Calculated properties

With LDA, we obtain for tetragonal calcium iron lead oxide Ca2FePbO6 in I4/m, No. 87 (remark: not the ground state; doubtful: it includes the strain energy of another functional's geometry) an enthalpy of formation of -2.2 eV per atom.
Calculations on cubic GeS4Sc2 in Fd-3m, No. 227 (keeping the Sc2GeSe4 lattice) with r2SCAN yield a Poisson's ratio (Hill) of 0.414, a v_L (polycrystal) of 4.199 km/s, a S-wave velocity of the polycrystalline material of 1.607 km/s and a Debye temperature Θ_D from the average sound velocity of 183.5 K.
With PET-OMat-S (machine-learned potential), we obtain for monoclinic CoAg4Ni3 intermetallic in Pm, No. 6 an enthalpy of formation of 0.3 eV per atom.
Calculations on monoclinic C28H14O6 in P21/c, No. 14 (P = 4 GPa) with r2SCANh yield a calculated direct gap E_g,dir of 0.986 eV.